DFT results

[r2SCAN] Sc-Ti-Cu-Ga compound ScTiCuGa (F-43m): shortest Sc–Cu bond length = 2.78 Å, shortest Sc–Ga bond length = 2.78 Å, shortest Ti–Cu bond length = 2.78 Å
[r²SCAN+rVV10] NaYPuBr6 (sodium yttrium plutonium bromide) (P-31c): shortest Y–Br bond length = 2.80 Å, shortest Na–Br bond length = 2.96 Å, shortest Pu–Br bond length = 2.98 Å